Simulation summary

[transition-state theory on optB88-vdW//r²SCAN+rVV10] clean (001) surface of C54-TiSi2, reaction [C5H7O2]* + Hf(NMe2)4 → NMe2* + [C5H7O2]Hf(NMe2)3* (Hf(NMe2)4 = tetrakis(dimethylamido)hafnium) at a full inhibitor layer of acetylacetone (enol) (bound by Hacac → C5H7O2* + H*; 2.6 per nm²), 10 Pa gas pressure, 1.57 nm² cell (remark: not checked against measurements; from a constrained structure, not a true saddle; the slab has a lower form; with estimated vibrations): log10 of the rate constant of the reaction from the adsorbed state in s⁻¹ (250 °C) = -11.2
[r²SCAN ΔSCF on r²SCAN+rVV10 geometries] clean Si-Co-Si trilayer-terminated CoSi2(111), surface Si atom (bonded to 3 Co and 3 Si, and to F of the adsorbate; 0.1 Å below the adsorbate-free surface's top heavy atom; one of 2 alike) beside reacted XeF2 (split into Xe (with no bond to the surface) and 2 × F (on Si)), adsorption density 0.91 nm⁻² (remark: its lab check passed, but had no case like this; other products may be lower): core-level Si 2p3/2 binding energy (from the Fermi level, calibrated to one measured line) = 99.78 eV, core-level Si 2p3/2 binding-energy shift (relative to the substrate's own line) = 0.39 eV, initial-state part of the Si 2p3/2 shift (relative to the substrate's own line) = 0.25 eV, final-state (screening) part of the Si 2p3/2 shift (relative to the substrate's own line) = 0.14 eV
[r²SCAN+rVV10 on rescaled rev-vdW-DF2 geometries] hydrogen in-diffusion at Ir(100), 1.7 × 10¹⁴ H atoms/cm², migration from the most favorable site no deeper than 2.15 Å to the most favorable one 2.15–4.3 Å deep (remark: the real surface reconstructs, unlike this one): overall barrier (without zero-point energy) = 0.27 eV
[RPBE on rescaled rev-vdW-DF2 geometries] Al_Rh substitutional defect 3.3 Å beneath the Si-terminated MnP-type RhSi(011) surface, b < a < c setting (remark: the same calculation in rev-vdW-DF2 missed its lab check on pure metals): substitution energy (Al taken from solid Al, Rh returned to solid Rh) = 1.43 eV
[DD-PBE0] N on O's site in amorphous In2O3, at an O site originally bonded to In at 2.09 Å, In at 2.14 Å, In at 2.17 Å (remark: a learned potential made the glass; not checked against measurements, and a related check on crystals missed; a single hole may be bound too weakly; one site in one model): effective correlation energy U = -0.21 eV
[r²SCAN ΔSCF on r²SCAN+rVV10 geometries] clean, distorted cubic TaN(100) surface, surface Ta atom (bonded to 5 N, and to O of the adsorbate; 0.7 Å below the adsorbate-free surface's top heavy atom) beside intact adsorbed H2O, adsorption density 0.65 nm⁻² (remark: its lab check passed, but had no case like this; the thin slab distorts; the surface is metastable, as it has a lower form; the slab is probably too thin, so it may be 0.4 eV off; at best metastable, as a reacted form is lower): core-level Ta 4f7/2 binding-energy shift (relative to the substrate's own line) = -0.11 eV, initial-state part of the Ta 4f7/2 shift (relative to the substrate's own line) = -0.24 eV, final-state (screening) part of the Ta 4f7/2 shift (relative to the substrate's own line) = 0.13 eV
[r²SCAN-D4/SMD//B3LYP-D4] aqueous Si–H oxidation of Si(OH)F2-H with peracetic acid as the oxidant, multistep oxidation in 1 M etchant with 3 extra explicit solvent waters (remark: this method missed its lab check; in ωB97M-V/SMD it lies below a neighboring minimum, so is no barrier from that side): Gibbs energy of the second transition state relative to the separated reactants (H transfer, 25 °C) = 21.1 kJ/mol
[r2SCAN] amorphous phase of In-Ga-Zn-O with 1:1:4 cation stoichiometry, H atom (neighbours Zn at 1.83 Å (which has 4 O), Zn at 2.09 Å (4 O); nearest O at 2.21 and 2.30 Å) with the most spin in its sphere at interstitial H (charge 0; as H on metal; nearest metals Zn at 1.8 Å, Zn at 2.1 Å, Ga at 2.4 Å, Zn at 2.4 Å and Zn at 2.9 Å) (remark: a learned potential made the glass; this form is never the stable one in HSE06): isotropic ¹H hyperfine coupling = 981 MHz, principal ¹H hyperfine value (smallest in size) = 977 MHz, principal ¹H hyperfine value (middle in size) = 983 MHz, principal ¹H hyperfine value (largest in size) = 984 MHz
[rev-vdW-DF2] pristine Cu(100), ordered monolayer of the carboxylic acid C19H38O2 (R-COOH → RCOO* + ½ H2, R = octadecyl) (remark: not checked against measurements; a small difference, which magnifies errors): reaction energy per added molecule (on going from 3.94 to 4.51 per nm², negative if favourable) = -2.4 eV, reaction energy per added molecule (on going from 4.51 to 5.26 per nm², negative if favourable) = -2.4 eV
[LDA on r²SCAN+rVV10 geometries] freestanding Hf0.5Zr0.5O2 membrane with (-111) faces and 5 cation layers, derived from the monoclinic P21/c polymorph, ordering: alternating Hf/Zr planes, biaxial strain: +1.5%, adsorbates: none (remark: not checked against measurements): surface energy (mean of both faces, relative to the equally strained crystal) = 1.39 J/m², energy relative to the bulk monoclinic (P21/c) phase without strain = 436.0 meV per cation, energy of the equally strained crystal that it was cut from relative to the bulk monoclinic (P21/c) phase without strain = 41.8 meV per cation, magnitude of the difference between its faces' vacuum levels = 0.01 eV
[LAK on r²SCAN geometries] amorphous In-Zn oxide (In:Zn = 1:3), O atom (bonded to 1 In and 3 Zn at 1.90 to 2.22 Å), defect-free, quenched sample 2 (remark: such values missed their lab check; a learned potential made the glass): quadrupole coupling C_Q of ¹⁷O = 3.14 MHz
[scalar-relativistic PBE0] pair of neutral Tc and Sn atoms in vacuum, zero of energy at infinitely separated atoms, lowest electronic state obtained (remark: not checked against measurements): interaction energy (0.35 Å apart) = 8432.4 eV, interaction energy (0.4 Å apart) = 5785.3 eV, interaction energy (0.45 Å apart) = 4149.0 eV, interaction energy (0.5 Å apart) = 3078.2 eV, interaction energy (0.6 Å apart) = 1764.9 eV, interaction energy (0.7 Å apart) = 1017.3 eV
[ωB97M-V//ωB97X-D3(BJ)] splitting of a free AsF2Br molecule into neutral AsFBr and F fragments (remark: not checked against measurements): bond dissociation energy at 0 K = 4.68 eV
[rev-vdW-DF2] reaction cyclo[CCCHCHCH]* → CHCHCHCC* on Ni-terminated δ-Ni2Si(100) (axes b < a < c): C-C distance in the transition state (breaking bond) = 2.10 Å, magnitude of the transition state's imaginary frequency (rigid slab) = 277 cm-1, net Bader charge on the adsorbate in the transition state = -1.74 e, zero-point correction to the forward barrier = -0.07 eV
[r²SCAN-D4//PBE0-D3(BJ)] gas-phase reaction [HfEt4]2 → 2 HfEt4 (remark: not checked against measurements): dissociation enthalpy at 298 K = 47.9 kJ/mol
[HSE06-D3//r²SCAN+rVV10] AlCl3 adsorbed on fluorinated monoclinic HfO2(001) with 7.6 bridging F per nm², molecular adsorbate, areal density 0.95 nm⁻² (remark: not checked against measurements; one of several forms of this termination; the surface is metastable, as it has a lower form): adsorption energy (against half a free Al2Cl6 molecule) = -1.80 eV
[LAK on r²SCAN geometries] amorphous InGaZnO4, O atom (bonded to 2 In and 1 Ga; 3.07 Å from the defect) at an O vacancy holding one H (charge -1; as H on metal; the missing O was bonded to 2 In and 1 Zn; nearest metals In at 1.9 Å, Zn at 2.2 Å, In at 2.2 Å, Ga at 3.3 Å and Ga at 3.6 Å) (remark: such values missed their lab check; a learned potential made the glass; it may ionize in a larger cell; metals trap two of the electrons, and in HSE06 such forms are almost never as stable as charge +1; includes a lasting rearrangement of the glass): quadrupole coupling C_Q of ¹⁷O = 4.81 MHz
[optB86b-vdW] bilayer α-In2Se3 with AbBcA BaCcB stacking (tetrahedral sides facing away from each other), biaxial strain ε = +4%, site order: bottom to top, uppercase = anion (remark: not checked against measurements; rough, as the gap is nearly or fully closed): valence band maximum relative to the vacuum above = -5.200 eV, conduction band minimum relative to the vacuum above = -5.089 eV
[PBEsol on rescaled r²SCAN geometries] excess oxygen atom in a-Ta50N32O18, single structural model, most stable position, neighboring tantalum atoms at 1.95, 2.05, 2.19 and 2.44 Å, no zero-point correction (remark: not checked against measurements; a learned potential made the glass): solution energy at the most stable site (per atom, from triplet O2 gas) = -3.69 eV
[DD-r²SCAN] hafnon (HfSiO4), Ge(Hf) defect, energetically preferred configuration in each charge state (remark: not checked against measurements): transition level above valence band (0/-2) = 4.97 eV, pressure coefficient of the transition level's height above the valence band (0/-2) = 63 meV/GPa, pressure coefficient of the transition level's depth below the conduction band (0/-2) = -39 meV/GPa
[B3LYP-D4/C-PCM] wet-etch step in which F⁻(aq) cleaves the Si-Si bond of SiH2(OH)-Si(SiH3)2GeH3 (cluster model of SiGe), with 3 extra explicit water molecules and 1 M etchant, via an associative route (remark: this method missed its lab check): Gibbs energy rise at 25 °C (between the two points that set ωB97M-V's barrier) = 52.3 kJ/mol
[rev-vdW-DF2//r²SCAN+rVV10] bare Ru(0001), reaction [C3H7O]* + HfCl4 → Cl* + [C3H7O]HfCl3* at a full inhibitor layer of isopropanol (bound by iPrOH → C3H7O* + ½ H2; 3.8 per nm²), less one molecule per cell,, 1.57 nm² cell (remark: not checked against measurements): reaction energy (from the separated reactants to the adsorbed products) = -2.74 eV
[scalar-relativistic LDA] pair of neutral Mn and Pt atoms in vacuum, lowest electronic state obtained, classical binary collision, repulsive part of the potential only, energy in the centre-of-mass frame (remark: not checked against measurements): momentum-transfer cross section (at 100 eV) = 4.08 Å², momentum-transfer cross section (at 300 eV) = 2.69 Å², momentum-transfer cross section (at 1000 eV) = 1.57 Å², momentum-transfer cross section (at 3000 eV) = 0.871 Å²
[scalar-relativistic ωB97M-V] an isolated pair of neutral Mg and Co atoms, lowest electronic state found, relative to the separate atoms (remark: not checked against measurements): interaction energy (0.45 Å apart) = 876.7 eV, interaction energy (0.5 Å apart) = 643.0 eV, interaction energy (0.6 Å apart) = 370.3 eV, interaction energy (0.7 Å apart) = 227.8 eV, interaction energy (0.8 Å apart) = 141.5 eV, interaction energy (0.9 Å apart) = 86.72 eV
[ωB97M-V//PBE0-D3(BJ)] the gas-phase reaction Ge(SiH3)Cl3 → Ge(SiH3)Cl2 + Cl: bond dissociation enthalpy at 298 K = 376.3 kJ/mol, Gibbs energy of reaction at 298 K and 1 bar = 332 kJ/mol, Gibbs energy of reaction at 500 K and 1 bar = 301 kJ/mol, Gibbs energy of reaction at 700 K and 1 bar = 270 kJ/mol
[ωB97M-V//r²SCAN+rVV10] amorphous Si3N4 with 4.3 NH2 and 4.3 NH per nm², reaction [CH3O3S]* + Hf(NMe2)4 → NMe2* + [CH3O3S]Hf(NMe2)3 (Hf(NMe2)4 = tetrakis(dimethylamido)hafnium) at a full inhibitor layer of methanesulfonic acid (bound by MeSO3H + NH2* → CH3SO3* + NH3; 3.4 per nm²), less one molecule per cell,, 1.16 nm² cell (remark: not checked against measurements; its edge-sharing tetrahedra may be unusually reactive; one patch of a glass that a learned potential made; the separated products may be too high; the slab has a lower form): reaction energy (from the separated reactants to the separated products) = -0.66 eV
[LC-ωPBE-D3(BJ)/SMD//B3LYP-D4 with no outer waters] aqueous conversion of [Mn(H2PO4)(H2O)5]⁺ (octahedral, sextet, ligand bound by 1 phosphoryl O, protonated at phosphoryl O ×2) to [Mn(H2PO4)(H2O)4]⁺ (trigonal bipyramidal, sextet, ligand bound by 1 phosphoryl O, protonated at phosphoryl O ×2), balanced by liquid water; ligand, in any protonation state: phosphate (remark: not checked against measurements): standard Gibbs energy change at 25 °C = 13.4 kJ/mol
[r²SCAN-D4/SMD//B3LYP-D4 with no outer waters] C7H5O2⁻ binding to [Ga(H2O)6]³⁺ in water (giving [Ga(C7H5O2)(H2O)5]²⁺ + H2O), ligand, in any protonation state: benzoate (remark: the same calculation in ωB97M-V/SMD missed its lab check; the method's mean absolute error on like measurements is 8.8 log units): log10 of the binding constant at 25 °C = 14.6
[ωB97M-V//r²SCAN+rVV10] amorphous TiO2 with 4.1 OH per 100 Å² of surface, HfCl4 adsorbed on a full inhibitor layer of butanethiol (bound by BuSH + OH* → C4H9S* + H2O; 2.7 per nm²), 1.46 nm² of surface per supercell (remark: not checked against measurements; one patch of a glass that a learned potential made): molecular adsorption energy (negative if bound) = -2.22 eV
[DD-PBE0] V_O in a-In-Zn-O (In:Zn = 2:1), averaged over sites, Fermi level at EC, chemical potential from ½O2 (remark: a learned potential made the glass; not checked against measurements; some of its traps are shallow in r2SCAN, and may ionise in a larger cell): formation energy (charge 0) = 3.10 eV
[PBE0-D3(BJ)//ωB97X-D3(BJ)] the gas-phase dissociative ionization e⁻ + HfCl3(NH3) → HfCl3 + NH3⁺ + 2 e⁻ (remark: not checked against measurements): thermochemical threshold energy at 0 K = 11.03 eV
[LDA on r²SCAN+rVV10 geometries] bulk cubic P-43m ZrO2 (remark: not checked against measurements): energy relative to the bulk monoclinic (P21/c) phase = 65.1 meV per cation